We ran r2SCAN+rVV10 on NbCs2SCl5 [I4mm] and found that its theoretical density is 3.52 g/cm3, its energy relative to competing phases is -18 meV atom⁻¹ and its cohesive energy of the solid is 3.91 eV/atom. Experimentally, LaSe (Fm-3m) has a cohesive energy of 1062 kJ/mol (extrapolated to 0 K from high temperature, Knudsen effusion mass spectrometry). We ran r2SCAN on rock-salt LaSe and found that its theoretical density is 6.36 g/cm3, its energy relative to competing phases is -113 meV atom⁻¹, its cohesive energy of the solid is 5.49 eV/atom and its DOS at the Fermi level is 0.63 per eV per atom. When CaCo2As2 [I4/mmm] is calculated with r2SCAN, the theoretical density is 6.31 g/cm3, the energy relative to competing phases is 1 meV atom⁻¹, the cohesive energy of the solid is 4.05 eV/atom and the DOS at the Fermi level is 0.43 per eV per atom. We ran r2SCAN on Zn7AuGe8As12P4 [P1] and found that its theoretical density is 5.34 g/cm3, its energy relative to competing phases is 30 meV atom⁻¹, its cohesive energy of the solid is 3.10 eV/atom and its DOS at the Fermi level is 0.16 per eV per atom. We ran r2SCAN on Al2ZrSi [I4/mmm] and found that its theoretical density is 4.32 g/cm3, its energy relative to competing phases is 43 meV atom⁻¹, its cohesive energy of the solid is 4.86 eV/atom and its DOS at the Fermi level is 0.41 per eV per atom. We ran r2SCAN on BaCu2O2 [I41/amd] and found that its theoretical density is 5.97 g/cm3, its energy relative to competing phases is -4 meV atom⁻¹ and its cohesive energy of the solid is 4.58 eV/atom. When Sc2YO4 [Cmcm] is calculated with r2SCAN, the theoretical density is 4.86 g/cm3, the energy relative to competing phases is 32 meV atom⁻¹, the cohesive energy of the solid is 7.01 eV/atom and the DOS at the Fermi level is 0.14 per eV per atom. We ran r2SCAN on WNb [Cmmm] and found that its theoretical density is 13.73 g/cm3, its energy relative to competing phases is 18 meV atom⁻¹, its cohesive energy of the solid is 7.23 eV/atom and its DOS at the Fermi level is 0.61 per eV per atom. We ran r2SCAN on Al4Ir3Mn [Pmmm] and found that its theoretical density is 11.40 g/cm3, its energy relative to competing phases is 59 meV atom⁻¹, its cohesive energy of the solid is 5.71 eV/atom and its DOS at the Fermi level is 0.32 per eV per atom. In the lab, ZnAl2Te4 (I-4) shows a density of 4.95 g/cm³ (defect chalcopyrite (uncertain)). We ran r2SCAN+rVV10 on ZnAl2Te4 [I-4] and found that its theoretical density is 4.88 g/cm3, its energy relative to competing phases is -21 meV atom⁻¹ and its cohesive energy of the solid is 3.28 eV/atom. We ran r2SCAN+rVV10 on SrNaP [P-62m] and found that its theoretical density is 3.14 g/cm3, its energy relative to competing phases is -87 meV atom⁻¹ and its cohesive energy of the solid is 3.21 eV/atom. We ran r2SCAN on AlZn2AgSe4 [I-4] and found that its theoretical density is 5.10 g/cm3, its energy relative to competing phases is 21 meV atom⁻¹ and its cohesive energy of the solid is 3.21 eV/atom. We ran r2SCAN+rVV10 on Ga2AlN3 [Imm2] and found that its theoretical density is 5.24 g/cm3, its energy relative to competing phases is 12 meV atom⁻¹ and its cohesive energy of the solid is 5.04 eV/atom. When Co13Nd3B2 [P6/mmm] is calculated with r2SCAN, the theoretical density is 8.48 g/cm3, the energy relative to competing phases is 66 meV atom⁻¹ and the DOS at the Fermi level is 0.89 per eV per atom. We ran r2SCAN on Pd7Nb6 [R-3m] and found that its theoretical density is 10.14 g/cm3, its energy relative to competing phases is 199 meV atom⁻¹, its cohesive energy of the solid is 5.34 eV/atom and its DOS at the Fermi level is 0.92 per eV per atom. We ran r2SCAN+rVV10 on VZn3Hg8Se12 [P1] and found that its theoretical density is 7.23 g/cm3, its energy relative to competing phases is 71 meV atom⁻¹, its cohesive energy of the solid is 2.42 eV/atom and its DOS at the Fermi level is 0.07 per eV per atom. We ran r2SCAN on wurtzite-stannite CdCu2SiSe4 and found that its theoretical density is 5.41 g/cm3, its energy relative to competing phases is -3 meV atom⁻¹ and its cohesive energy of the solid is 3.43 eV/atom. When InTe3 [Im-3] is calculated with r2SCAN, the theoretical density is 5.36 g/cm3, the energy relative to competing phases is 248 meV atom⁻¹, the cohesive energy of the solid is 2.34 eV/atom and the DOS at the Fermi level is 0.67 per eV per atom. We ran r2SCANh on TaBi7Lu8O32 [C2] and found that its theoretical density is 9.94 g/cm3 and its energy relative to competing phases is 0 meV atom⁻¹. When Sc3Se4 [Cmmm] is calculated with r2SCAN+rVV10, the theoretical density is 4.77 g/cm3, the energy relative to competing phases is -10 meV atom⁻¹, the cohesive energy of the solid is 5.33 eV/atom and the DOS at the Fermi level is 0.29 per eV per atom. We ran r2SCAN on Zn3Ag2F8 [C2/m] and found that its theoretical density is 5.20 g/cm3, its energy relative to competing phases is 57 meV atom⁻¹ and its cohesive energy of the solid is 3.42 eV/atom. We ran r2SCAN+rVV10 on half-Heusler PdMgSb and found that its theoretical density is 6.80 g/cm3, its cohesive energy of the solid is 3.67 eV/atom and its DOS at the Fermi level is 0.399 per eV per atom. When PdIn [Pm-3m] is calculated with r2SCAN, the theoretical density is 10.53 g/cm3, the energy relative to competing phases is 6 meV atom⁻¹, the cohesive energy of the solid is 3.82 eV/atom and the DOS at the Fermi level is 0.31 per eV per atom. When Cu3La [Cmcm] is calculated with r2SCAN, the theoretical density is 7.79 g/cm3, the energy relative to competing phases is 25 meV atom⁻¹ and the DOS at the Fermi level is 0.47 per eV per atom.